Simulation summary

- nickel monosilicide (space group Pmmn): OFR2 density of states within about 0.2 eV of the Fermi level 0.272 states/eV per atom, mean Fermi velocity 5.871 10⁵ m/s